Simulation summary

Within DFT-HSE06, chalcopyrite CuGaS2 [I-42d, no. 122] (uniaxial [110] strain of -3%, laterally clamped) is found to have a calculated band gap of 2.33 eV. In the lab, unstrained CuGaS2 (chalcopyrite, I-42d) shows a band gap of 2.53 eV (298 K, direct).
Within DFT-HSE06, BeHgZn2Se4 [R3m, no. 160] (uniaxial [0001] strain of +3%, laterally clamped) is found to have a calculated smallest direct gap of 1.106 eV.
Within DFT-HSE06, NbMnGa [P6_3/mmc, no. 194] is found to have a calculated band gap of 0.00 eV.
Within DFT-PBEsol, a sheet of ScSbSe3 (+1.6% biaxial strain in its plane) (remark: without LO-TO splitting) is found to have a top optical phonon of 265 cm⁻¹.